First-principles data

Compound	Space group	System	Method	Remark	Result
α-Al2O3	R-3c	Ga_{Al}-Ga_{Al}, charge -1, spin 1/2, about C1 symmetry, nucleus: O with 2 Al at 1.80 to 1.89 Å and 1 Ga at 1.86 Å, 2.29 Å from the atom with the most spin	HSE06	this charge is never the stable one	isotropic ¹⁷O hyperfine coupling a -72.0 MHz; axial ¹⁷O hyperfine coupling b (A∥ = a + 2b) -6.14 MHz; quadrupole coupling eQVzz/h of ¹⁷O -3.25 MHz; field-gradient asymmetry η 0.89; net spin on the atom (in its Voronoi cell) 0.046 electrons; net s spin on the atom (in its PAW sphere) 0.008 electrons
MgO	Fm-3m	Li_{Mg}-Ga_{Mg}, charge +1, spin 1/2, about Cs symmetry, nucleus: O with 1 Ga at 1.99 Å, 4 Mg at 2.08 to 2.18 Å and 1 Li at 2.18 Å, 3.0 Å from the atom with the most spin, mean of 2 alike	PBEsol on HSE06 geometries	HSE06, which gave the structure, may spread the hole too far	isotropic ¹⁷O hyperfine coupling a -0.41 MHz; axial ¹⁷O hyperfine coupling b (A∥ = a + 2b) -3.32 MHz; quadrupole coupling eQVzz/h of ¹⁷O -2.85 MHz; net spin on the atom (in its Voronoi cell) 0.020 electrons
α-quartz SiO2	P3221	Sn_{Si}-Al_{Si}, charge +1, spin 1, about C1 symmetry, nucleus: O with 2 Si at 1.59 to 1.64 Å, 4.72 Å from the atom with the most spin	r2SCAN on HSE06 geometries	HSE06, which gave the structure, may spread the hole too far; in a test radical the isotropic part was over 25% off the all-electron value	isotropic ¹⁷O hyperfine coupling a -7.92 MHz; axial ¹⁷O hyperfine coupling b (A∥ = a + 2b) -8.30 MHz
monoclinic Ga2O3	-	V_{Ga}-Sn_{Ga}, charge -1, spin 1/2, on the Ga site with 4 O at a mean 1.84 Å and the Ga site with 4 O at a mean 1.84 Å, about Cs symmetry, nucleus: O with 3 Ga at 1.86 to 2.04 Å, 2.73 Å from the atom with the most spin, mean of 2 alike	r2SCAN on HSE06 geometries	this charge is never the stable one; in a test radical the isotropic part was over 25% off the all-electron value	isotropic ¹⁷O hyperfine coupling a -4.58 MHz; axial ¹⁷O hyperfine coupling b (A∥ = a + 2b) -6.50 MHz
ferroelectric orthorhombic HfO2	-	Y_{Hf}-Al_{Hf}, charge -1, spin 1/2, about C1 symmetry, nucleus: O with 1 Al at 1.90 Å, 1 Hf at 2.29 Å and 1 Y at 2.56 Å, with the most spin	r2SCAN on HSE06 geometries	this charge is never the stable one; the electron may be partly the host's own; in a test radical the isotropic part was over 25% off the all-electron value	isotropic ¹⁷O hyperfine coupling a -88.6 MHz; axial ¹⁷O hyperfine coupling b (A∥ = a + 2b) -101 MHz
HfSiO4	I41/amd	Mn_{Hf}, charge +2, spin 5/2, about Cs symmetry, nucleus: O with 1 Si at 1.64 Å and 1 Hf at 2.15 Å, 2.83 Å from the atom with the most spin, mean of 2 alike	r2SCAN on HSE06 geometries	in a test radical the isotropic part was over 25% off the all-electron value	isotropic ¹⁷O hyperfine coupling a -17.9 MHz; axial ¹⁷O hyperfine coupling b (A∥ = a + 2b) -18.7 MHz
baddeleyite (ZrO2)	-	Nb_{Zr}-Ge_{Zr}, charge -2, spin 1/2, about C1 symmetry, nucleus: O with 1 Nb at 2.15 Å and 3 Zr at 2.17 to 2.28 Å, 2.15 Å from the atom with the most spin	r2SCAN on HSE06 geometries	in a test radical the isotropic part was over 25% off the all-electron value	isotropic ¹⁷O hyperfine coupling a -1.24 MHz; axial ¹⁷O hyperfine coupling b (A∥ = a + 2b) -3.13 MHz
HfZrO4	Pc	H_{i}-Sc_{Hf}, polar orthorhombic phase, Hf and Zr in alternate (001) planes, charge -1, spin 1/2, about C1 symmetry, nucleus: O with 1 H at 1.00 Å, 1 Sc at 2.16 Å, 1 Zr at 2.24 Å and 1 Hf at 2.28 Å, 3.42 Å from the atom with the most spin	PBEsol on HSE06 geometries	this charge is never the stable one	isotropic ¹⁷O hyperfine coupling a -68.9 MHz; axial ¹⁷O hyperfine coupling b (A∥ = a + 2b) -8.39 MHz; quadrupole coupling eQVzz/h of ¹⁷O -5.86 MHz; net spin on the atom (in its Voronoi cell) 0.054 electrons